monoclinic hafnium(IV) oxide [P2₁/c], zirconium-on-hafnium substitution, electrically neutral by r2SCAN + T-matrix (remark: not checked against measurements; the host's anharmonic force constants fit less well than usual) => lowest resonant phonon-scattering frequency (sharp or broad, from the scattering phase shifts) 6.3 THz
orthorhombic ordered Mg₀.₅Zn₀.₅O [Pmc2₁], platinum interstitial, ordered compound, μ_i set to the pure elements by r2SCAN with HSE06 band edges (remark: a lower state may be missing; not checked against measurements) => formation energy with Fermi level in mid gap 4.39 eV, most stable charge with Fermi level in mid gap 1 e
rhombohedral Ga₂O₃ (gallium sesquioxide) [R3̄c], (0001) cleavage, corundum structure, cleaved between layers 0.60 Å apart, both surfaces Ga-terminated by DFT-r2SCAN => rigid separation energy (at a rigid opening of 0.15 Å) 0.178 J/m², rigid separation energy (at a rigid opening of 0.3 Å) 0.595 J/m², rigid separation energy (at a rigid opening of 0.45 Å) 1.135 J/m², rigid separation energy (at a rigid opening of 0.53 Å) 1.439 J/m², rigid separation energy (at a rigid opening of 0.6 Å) 1.708 J/m², rigid separation energy (at a rigid opening of 0.8 Å) 2.439 J/m²
ordered Hf₀.₅Zr₀.₅O₂ [P1̄], lanthanum-on-zirconium substitution, alloy with ordered site occupancies by DFT-HSE06 (remark: less sure for a partly filled d or f shell; the host's gap may be too narrow; not checked against measurements) => transition level above valence band (+1/-1) 1.01 eV
W(NtBu)2(NMe2)2 adsorbed on bare β-Si3N4(0001), molecular adsorption, coverage 0.67 nm⁻² by ωB97M-V//r2SCAN+rVV10 (remark: not checked against measurements; partly dissociated, with a bond stretched by over 18%; the surface is metastable, as it has a lower form) => adsorption energy (negative if bound) -6.11 eV
WCl₅ adsorbed on the bare (110) facet of Ta, coverage 0.81 per nm², reacted: split into WCl (on Ta) and 4 × Cl (on Ta), 4 W-Cl bonds opened by vdW-DF2 (remark: the same calculation in r2SCAN+rVV10 missed its lab check; other products may be lower) => reactive adsorption energy from the gas (negative if exothermic) -7.72 eV
wurtzite AlN [P63mc], Ga on Al's site next to Li on Al's site, charge 0, spin 1, about Cs symmetry, nucleus: N with 3 Al at 1.83 to 1.86 Å and 1 Li at 1.90 Å, 3.4 Å from the atom with the most spin, mean of 2 alike by PBEsol on HSE06 geometries => isotropic ¹⁴N hyperfine coupling a 2.46 MHz, axial ¹⁴N hyperfine coupling b (A∥ = a + 2b) 3.07 MHz, quadrupole coupling eQVzz/h of ¹⁴N -0.62 MHz, net spin on the atom (in its Voronoi cell) 0.145 electrons
amorphous In-Zn oxide (In:Zn = 1:5), In atom (with a share of the trapped electrons; neighbours O at 2.05, 2.11 and 2.18 Å; nearest metal Zn at 2.73 Å; 1.8 Å from the defect) at an O vacancy (charge 0; the missing O was bonded to 1 In and 3 Zn; nearest metals Zn at 1.7 Å, In at 1.8 Å, Zn at 2.1 Å, Zn at 2.2 Å and Zn at 3.2 Å) by r2SCAN ΔSCF (remark: not checked against measurements; a learned potential made the glass; includes a lasting rearrangement of the glass) => core-level In 3d binding-energy shift (relative to its element's mean in the defect-free film) 0.02 eV
Sb-for-Ta substitution in amorphous Ta₅₀Si₂₀N₃₀, mean of the per-site values by DFT-r2SCAN (remark: not checked against measurements; a learned potential made the glass; sites were chosen for an easy hop of the host's atom) => barrier to hop into a neighbouring Ta vacancy 0.37 eV
amorphous In-Zn oxide (In:Zn = 1:2), Zn atom (neighbours O at 1.93, 1.97, 2.02 and 2.09 Å; nearest metal Zn at 2.65 Å), defect-free, quenched sample 3 by DFT-r2SCAN (remark: not checked against measurements; a learned potential made the glass) => initial-state Zn 1s binding-energy shift (relative to its element's mean in the defect-free film) 0.16 eV
clean (110) surface of GaAs, reaction AsH3(g) → AsH2* + H* (dissociative adsorption; AsH2 goes to the Ga atom and H to the Bi atom) at two bonded surface atoms (bare Ga and bare Bi), A = 1.35 nm² per surface cell by r2SCAN+rVV10 (remark: not checked against measurements) => adsorption energy before reaction (negative if bound) -0.65 eV, reaction energy (from the separated reactants to the product) -0.10 eV
Sc at the coincidence interface of Mo(110) with N-terminated TiN(111), one solute atom per 0.98 nm², matched at 14:13 surface cells, rotated by 0.8°, TiN strained by 0.2% and -2.7% by DFT-PBEsol (remark: the same calculation in r2SCAN missed its lab check; an idealized interface, with no sites tried inside the TiN; the fracture surfaces are metastable) => Rice-Wang change in the work of separation per solute atom (negative if embrittling) (solute on the TiN fracture surface) -3.60 eV
OH-terminated anatase TiO₂(001) (4.7 terminal OH nm⁻²), O atom (bonded to C, and to Ti of the surface) of intact adsorbed MeCHO, coverage = 0.78/nm2 by HSE06 ΔSCF on r2SCAN+rVV10 geometries (remark: not checked against measurements; the real surface's full reconstruction is left out; at best metastable, as a reacted form is lower; less sure, as electrons probably drifted into a level that the hole pulls down) => core-level O 1s binding-energy shift (relative to O bonded to C in gaseous MeCHO) -0.03 eV
hexagonal CdS (cadmium monosulfide) [P6₃mc], wurtzite phase, under uniaxial tensile stress in the [21̄1̄0] direction by DFT-PBEsol (remark: not checked against measurements) => engineering tensile strain at the peak stress 20 %
antipolar o-phase (Pbca) of ZrO₂ in which N replaces 3.12% of the host anions and charge-balancing vacancies take up 1.56% of the O sublattice, sharing the in-plane lattice of the polar phase's (001) film at 0% biaxial strain, in the orientation where its own energy is lowest, Zr₃₂O₆₁N₂ computational cell by DFT (LDA) (remark: not checked against measurements) => shortest edge of the pseudocubic cell 5.020 Å, middle edge of the pseudocubic cell 5.042 Å, longest edge of the pseudocubic cell 5.208 Å
hydroxylated Al₂O₃(0001) of the α phase, with 15.3 bridging OH groups per nm², reaction O-H* + O-La(OH)2* → (O)2La(OH)* + H2O (condensation; following O-H* + LaCp3 → O-La(C5H5)2* + CpH and then O-La(C5H5)2* + H2O → O-La(C5H5)(OH)* + CpH and then O-La(C5H5)(OH)* + H2O → O-La(OH)2* + CpH; the grafted La is bonded to one O and two OH of the surface), in-plane supercell area of 1.37 nm² by HSE06-D3(BJ)//r2SCAN+rVV10 (remark: not checked against measurements) => activation barrier 0.61 eV, reverse barrier (from the adsorbed products) 0.09 eV, overall barrier (largest rise from any state to a later one, desorption included) 1.53 eV
clean Pt(111), Cl atom (in Cl4Ta; bonded to Ta, and to Pt of the surface; one of 2 alike) of the adsorbed product of the step TaCl5 → TaCl4* + Cl*, coverage = 0.94/nm2 by r2SCAN ΔSCF on r2SCAN+rVV10 geometries (remark: not checked against measurements; the program warned about the relaxation's electronic state; the product may have lower forms) => core-level Cl 2p3/2 binding-energy shift (relative to Cl bonded to Ta in gaseous TaCl5, a mean over 5 such atoms, after adding the adsorbate-free surface's work function) -2.27 eV, initial-state part of the Cl 2p3/2 shift (relative to Cl bonded to Ta in gaseous TaCl5, a mean over 5 such atoms, after adding the adsorbate-free surface's work function) 0.37 eV, final-state (screening) part of the Cl 2p3/2 shift (relative to Cl bonded to Ta in gaseous TaCl5, a mean over 5 such atoms, after adding the adsorbate-free surface's work function) -2.64 eV
GeH₄ + PH₃ → GeH₃PH₂ + H₂ (gas-phase protonolysis) by CCSD(T)//ωB97X-D3(BJ) => reaction enthalpy at 298 K -6.9 kJ/mol
adsorbed Al(N(CH₃)₂)F₂ on the Al-terminated (101̄1) facet of Ni₂Al₃ by rev-vdW-DF2 => zero-point energy change on adsorption 0.02 eV, work function change on adsorption (one adsorbate per 1.21 nm²) 0.28 eV, highest harmonic wavenumber of the adsorbate 2982 cm-1
cubic Nb (columbium) [Im3̄m], diffusion of interstitial zinc by RPBE on r2SCAN geometries (remark: not checked against measurements; activation energies built on it missed their lab check) => migration barrier (in all three dimensions) 0.12 eV
interstitial O near the interface of monoclinic HfO2(001) on amorphous SiO2, 2.3 Å into the monoclinic HfO2 from interface 2, bonded to 3 Hf at charge 0, bonded to 3 Hf at charge -2 by TASK (remark: one site in one model; the defect moves or rebonds away from this site; its depth differs with its charge; the same calculation in HSE06 missed its lab check) => effective correlation energy U (charge -1) 0.03 eV
reaction Mo((CH3)3CN)2(N(CH3)2)2* → Mo((CH3)3CN)2(N(CH3)2)* + N(CH3)2* on Si-terminated tetragonal MoSi2(112) precovered with 3.6 I per nm², in-plane cell area 1.65 nm² by optB88-vdW//rev-vdW-DF2 (remark: the same calculation in rev-vdW-DF2 missed its lab check on clean surfaces' barriers; any barrier to entering the layer is left out; no saddle was found on the path) => energy of the proposed path's top relative to the gas-phase reactant -1.94 eV
bare Si(100)-p(2×2) surface with asymmetric dimers, one impact of a neutral 25 eV Ar atom, incident at 75° from the normal, on a line that passes 1.56 Å from Si at the top and 1.55 Å from Si 0.7 Å below the top, slab at 0 K, at the moment of the greatest force on the projectile by r2SCAN molecular dynamics (remark: one trajectory, not a mean) => force on the projectile 6.4 eV/Å, distance from the projectile to the nearest Si atom 1.93 Å, depth of the projectile (below the host's highest atom, negative above it) -1.68 Å, kinetic energy of the projectile 21.10 eV
cubic AlSc [Pm3̄m], randomly distributed Sc_Al substitutional defects, defect concentration 12% on the Al sublattice, 6.1 per 100 sites overall, FM starting configuration by DFT-PBEsol (remark: relaxed without spin) => typical distance from Al to the nearest Al 3.30 Å, typical distance from Al to the nearest Sc 2.88 Å, typical distance from Sc to the nearest Sc 3.05 Å
sinoite (disilicon dinitride oxide), nitrogen–oxygen complex (N_O–O_N), charge +1, spin 1/2, about C1 symmetry, nucleus: O with 3 Si at 1.77 to 1.79 Å, part of the defect, 2.86 Å from the atom with the most spin by DD-PBE0 on HSE06 geometries => isotropic ¹⁷O hyperfine coupling a 3.29 MHz, axial ¹⁷O hyperfine coupling b (A∥ = a + 2b) -0.11 MHz, quadrupole coupling eQVzz/h of ¹⁷O 6.53 MHz, net spin on the atom (in its Voronoi cell) -0.002 electrons
insertion Al(CH₃)₂Cl(g) + SiHCl(g) → Al(SiHCl₂)(CH₃)₂(g) by ωB97X-D3(BJ) => reaction entropy at 298 K and 1 bar -150.1 J/(mol K), zero-point contribution to the reaction enthalpy 9.3 kJ/mol
α-cristobalite SiO2(101) with 4.9 single silanols per nm², band of the antisymmetric C-H stretch of CH3 bonded to N (the higher in wavenumber of 2 such; 5 modes per cell) at the reacting site after the step O-H* + HfCp(NMe2)3 → O-Hf(NMe2)3* + CpH, 1.6 nm² cell by rev-vdW-DF2 (remark: such values missed their lab check in r2SCAN+rVV10; the product may have lower forms) => harmonic wavenumber (intensity-weighted mean) 2987 cm-1
magnesium diffusion in the Al lattice by RPBE (remark: the same calculation in r2SCAN missed its lab check) => activation energy including any defect formation 1.18 eV
hexagonal VN (vanadium(III) nitride) [P6̄m2], Pt impurity, chemical-potential range limited by precipitation of the pure elements or by vacancies forming spontaneously, without other compounds as competing phases by PBEsol on r2SCAN geometries (remark: not checked against measurements) => equilibrium activation energy of diffusion as an interstitial, from its most stable site (V-rich) 9.11 eV, equilibrium activation energy of diffusion as an interstitial, from its most stable site (N-rich) 11.86 eV
wurtzite-type Al₀.₆₇Sc₀.₃₃N(0001) capacitor with Ti-terminated TiN(111) electrodes at zero bias, 8 cation planes thick, ordered alloy with zigzag chains of the rarer cation, rock-salt TiN strained to fit the film, abrupt single-domain model, with Pt in place of the metal of the electrode's first plane at its top interface by TASK on r2SCAN+rVV10 geometries (remark: not checked against measurements; the electrode is strained by up to 5.6%; an electrode reconstructed) => difference between the polarities in the two interfaces' mean electron barrier (polarized up minus down) -0.24 eV
amorphous In-Ga-Zn oxide (In:Ga:Zn = 1:1:4), O atom (bonded to 2 In and 2 Zn; 3.97 Å from the defect) at interstitial H (charge -1; as a hydroxyl; nearest metals Zn at 2.5 Å, Zn at 2.7 Å, Zn at 2.8 Å, Zn at 2.8 Å and Ga at 3.0 Å) by DFT-r2SCAN (remark: such values missed their lab check; a learned potential made the glass; metals trap two of the electrons, and in HSE06 such forms are almost never as stable as charge +1; the sign means little, as η is near 1) => quadrupole coupling C_Q of ¹⁷O 3.42 MHz, field-gradient asymmetry η 0.90
hexagonal NbSi₂ (niobium disilicide) [P6₂22], free-standing wire, 1.18 nm across and running along [21̄1̄0],, modeled as a periodic Nb₁₂Si₂₄ cell of 36 atoms by PBEsol on rescaled r2SCAN geometries (remark: partly reconstructed from the ideal cut; functionals differ widely on its moments; its moments gain little, and may vanish with more k-points) => density of states at the Fermi level 0.404 states/(eV atom)